First-principles data

Al6 As1 In1 P6 in R3m
functional: DFT (LDA)
calculated band gap: 1.03 eV

ordered In0.6Al0.4N in Imm2
functional: sX-LDA
calculated band gap: 1.39 eV
experimental value: In0.6Al0.4N (alloy, P63mc): optical gap 2.3 eV (film, 298 K, apparent gap, high residual carrier concentration, optical transmittance)

K1 Na5 O2 S1 in Cm
functional: hybrid DFT (HSE06)
calculated band gap: 2.27 eV

Al1 Pd1 Ti1 Zn1 in F-43m
functional: r2SCAN+SOC
calculated band gap: 0.00 eV